First-principles data

Within DFT (r2SCAN), ordered Sn0.75Ge0.25C [Cm] is found to have a near-Fermi-level density of states (DOS, window half-width ≈ 0.4 eV) of 0.041 states/eV per atom and an enthalpy of mixing ΔH_mix from the Cmmm end members GeC and SnC of 25.73 meV per atom.